Computed values

GAM predicts that SnSi5 (No. 155) has a formation enthalpy of 0.1 eV atom⁻¹.
r2SCAN predicts that Co4Si (No. 87) (spins parallel) has a calculated bandgap of 0.0 eV.
LDA gives Mn5Ir (No. 65) (remark: doubtful: it includes the strain energy of another functional's geometry) a formation enthalpy of 0.4 eV atom⁻¹.
PBEsol gives CrCuNi2 (No. 22) a DOS near EF (about ±0.4 eV) of 0.976 states/eV per atom and a highest spin moment of any atom of 2.238 μB.
PBEsol gives Pd5CuCd4 (No. 123) a formation enthalpy of -0.4 eV atom⁻¹.
PBEsol gives Sr3Ga3Si2SbO14 (P321) an onset of the high-absorption region (α ≥ 10/μm) of 4.463 eV, a 589 nm reflectivity of 9.599 %, a refractive index at 589 nm of 1.898, an extinction coefficient at 589 nm of 0.000, a refractive index at 193 nm of 2.325 and an extinction coefficient at 193 nm of 0.316.
r2SCAN gives In5GaP6 (P3m1) (-2% biaxial strain in the (0001) plane) a lattice parameter a of 4.030 Å, a c of 20.54 Å, a crystallographic density Dx of 4.770 g/cm³, a mean nearest-neighbor separation of 2.479 Å, a shortest P–X distance (X in the first shell) of 2.365 Å and a first-shell P bond distance (max.) of 2.562 Å.
r2SCAN+rVV10 gives In3Ga2AsSb4 (No. 160) a formation enthalpy of -0.2 eV atom⁻¹.
OFR2 gives CS2 (No. 64) (at 2 GPa) (remark: doubtful: it includes the strain energy of another functional's geometry) an enthalpy relative to the P42/mnm phase of -23.11 meV per atom.
PBEsol predicts that Pb4CdS3Se2 (No. 160) (+0.75% biaxial strain in the (11-20) plane) has a calculated minimum vertical band gap of 0.387 eV.
PBEsol predicts that TlSr2BiO5 (Immm) has an electron effective mass of 1.45 mₑ.
HSE06 predicts that MgCd3S3Te (No. 156) (on the lattice of MgZn3S3Te) has a calculated bandgap of 0.9 eV.
PBEsol predicts that Ti3In2 (No. 166) has a DOS near EF (about ±0.2 eV) of 0.977 states/eV per atom, a spin polarisation of the electronic states near the Fermi level of -28.32 % and a highest spin moment of any atom of 0.561 μB.
LDA predicts that W3Se4STe (No. 8) (at 2 GPa) has a calculated minimum vertical band gap of 1.454 eV.
r2SCAN gives TaRuCo2 (P4/mmm) an atomic volume of 13 Å³/atom.
optB88-vdW predicts that CuInBr4 (No. 12) has an atomic volume of 28 Å³/atom.
r2SCAN predicts that Na2ScAsSe2S2 (P2/m) has a formation enthalpy of -1.2 eV atom⁻¹.
PBEsol predicts that TiCoIrAl (No. 93) has a lowest optical phonon frequency at Γ (imaginary shown as negative) of 114.5 cm-1.
HSE06 predicts that Cs4Ca2Cl4IBr3 (Amm2) (-1% uniaxial strain along [010]) has a first-shell Cl bond distance (max.) of 2.725 Å and an average lateral strain of 0.269 %.
PBEsol gives Ni2GeSi (No. 129) (-3% biaxial strain in the (001) plane) a mean biaxial stress (tension positive) of -9.417 GPa.
LDA gives BaBiF6 (No. 12) (on the lattice of CaBiF6) a DOS near EF (about ±0.2 eV) of 0.520 states/eV per atom.
SevenNet-l3i5 (machine-learned potential) predicts that Hg3Zn4Te7 (No. 8) has a lowest optical phonon frequency at Γ (imaginary shown as negative) of 21.54 cm-1.
r2SCAN predicts that MgCuAgZn6 (Cm) (-0.75% biaxial strain in the (010) plane) has a lattice parameter a of 8.608 Å, a unit-cell parameter b of 3.952 Å, a c of 8.109 Å, a crystallographic density Dx of 7.492 g/cm³, a mean nearest-neighbor separation of 2.638 Å and a shortest Mg–X distance (X in the first shell) of 2.701 Å.
MACE-MPA-0 (machine-learned potential) gives SrMn2N3 (Cmcm) an atomic volume of 14 Å³/atom.
HSE06 gives Nb4WCr3N4 (Amm2) (-0.5% uniaxial strain along [100]) an atomic volume of 11 Å³/atom.
r2SCAN+D4 gives C4H4N2O3 (No. 2) (remark: doubtful) an orientationally averaged effective hole mass (harmonic average) of 4.285 mₑ.
HSE06 predicts that Al2OTeCl2 (Pmmn) (at 1 GPa) has a calculated bandgap of 0.0 eV.
PBEsol+SOC gives VMnAl2 (No. 123) (+1.5% biaxial strain in the (001) plane) a DOS near EF (about ±0.2 eV) of 0.680 states/eV per atom, a highest spin moment of any atom of 2.168 μB and a magnitude of the largest atomic orbital magnetic moment of 0.027 μB.
MACE-MPA-0 (machine-learned potential) predicts that Sr9Cd4Bi9 (No. 55) (+1% biaxial strain in the (010) plane) has an atomic volume of 36 Å³/atom.
HSE06 predicts that MnCoPd2Ni2 (No. 10) (+0.75% uniaxial strain along [010]) has a calculated bandgap of 0.0 eV.
PBEsol predicts that Fe2Cr3Se8 (R3m) has a total magnetic moment per atom of 0.5 μB/atom.
BEEF-vdW gives NiCrSb2 (No. 194) (on the lattice of NiWSb2) a DOS near EF (about ±0.2 eV) of 0.658 states/eV per atom, a spin polarisation of the electronic states near the Fermi level of -14.95 % and a highest spin moment of any atom of 3.018 μB.